## titanium diboride (TiB2) (P6/mmm), solute Cr atoms, element-rich limits at μi = μi(pure element) or where a vacancy formation energy reaches zero, other compounds neglected
PBEsol on r2SCAN geometries results
remark: the same calculation in r2SCAN missed its lab check; may not be converged with the cell's size; this route is in doubt
activation energy for Ti-vacancy-mediated diffusion at equilibrium under Ti-rich conditions, referenced to the most stable site: 11.06 eV
activation energy for Ti-vacancy-mediated diffusion at equilibrium under B-rich conditions, referenced to the most stable site: 7.67 eV

## α-cristobalite SiO2(101) with an F coverage of 4.9 nm⁻², ligand transfer F* + SnCl2 → Cl* + SnFCl, which hands Cl to a top Si atom (originally bonded to 3 O and 1 F), 1.63 nm² slab cell
r2SCAN+rVV10 results
Bader charge of the reacting Si atom at the transition state: 3.30 e
Bader charge of the reacting F atom at the transition state: -0.79 e
Bader charge of the reacting Sn atom at the transition state: 1.34 e
Bader charge of the reacting Cl atom at the transition state: -0.73 e

## clean rutile SnO2(110) surface, etch step *SnCl2 + HCl(g) → *SnCl2-Cl + H (on 1 O) (HCl splitting its H-Cl bond; once the site has reacted with 2 HCl), A_cell = 1.29 nm²
r2SCAN+rVV10 results
remark: sensitive to the slab's thickness
vibrational zero-point correction to ΔE_ads of the unreacted molecule: 0.04 eV

## β-silicon nitride, B_Si–Ti_Si, charge 0, spin 1/2, about Cs symmetry, nucleus: Ti with 4 N at 1.86 to 1.96 Å, part of the defect, 1.96 Å from the atom with the most spin
PBEsol on HSE06 geometries results
remark: transition-metal guests' couplings missed their lab check
isotropic HFCC of titanium-47: 3.96 MHz
dipolar hyperfine constant T for ⁴⁷Ti (A∥ = a_iso + 2T): -0.91 MHz

## indium phosphide (InP), Be_In–O_P, charge 0, C3v symmetry, local vibrational mode: the 7th highest of 8, 2-fold degenerate, in a phonon gap
DFT (r2SCAN) results
remark: its lab check passed, but had no case like this
harmonic vibrational frequency: 229 1/cm

## reaction SiCl4* → SiCl3* + Cl* on Si-terminated Mo3Si(110) precovered with 4.4 Cl per nm², slab cell with a surface area of 1.35 nm²
RPBE//rev-vdW-DF2 results
remark: not checked against measurements
ΔrE for separately adsorbed species: -0.82 eV

## reaction 1/2 Al(CH3CH(CH2)CH3)3(g) + IrCl(CO)3(g) → Ir(s) + 1/2 Al(CH3CH(CH2)CH3)Cl2(g) + CH3C(CH2)CH3(g) + 3 CO(g) + 1/2 H2(g)
ωB97M(2) with measured sublimation enthalpies results
remark: the same calculation in ωB97M-V missed its lab check
ΔHr at 298 K: 1.35 eV

## amorphous InGaO_x (In/Ga = 1/2), O atom (bonded to 2 In and 1 Ga at 1.79 to 2.17 Å) (the lower in coupling of 2 such), melt-quench model no. 3, without defects
LAK on r2SCAN geometries results
remark: such values missed their lab check; a learned potential made the glass
oxygen-17 quadrupolar coupling C_Q: -3.55 MHz